Computed values

When an O atom (neighbours Ga at 1.87 Å (which has 5 O), Zn at 2.05 Å (4 O), In at 2.14 Å (6 O), Zn at 2.17 Å (5 O); 3.65 Å from the defect) at interstitial H (charge -1; as H on metal; nearest metals In at 1.9 Å, Zn at 1.9 Å, Zn at 2.5 Å, In at 3.2 Å and In at 3.3 Å) in a-InGaZnO$_4$ (cooling rate 3 K/ps) is calculated with LAK on r2SCAN geometries (remark: such values missed their lab check; a learned potential made the glass; usually not the lowest form at this charge; includes a lasting rearrangement of the glass; the sign means little, as η is near 1), the quadrupole coupling C_Q of ¹⁷O is 3.35 MHz and the field-gradient asymmetry η is 0.90.
We ran r2SCAN on an O atom (bonded to 1 In, 1 Ga and 2 Zn at 1.84 to 2.27 Å) in non-crystalline In–Ga–Zn oxide with [In]:[Ga]:[Zn] = 2:2:1 (undefected host, quenched structure no. 4) (remark: such values missed their lab check; a learned potential made the glass) and found that its quadrupole coupling C_Q of ¹⁷O is 2.10 MHz and its field-gradient asymmetry η is 0.45.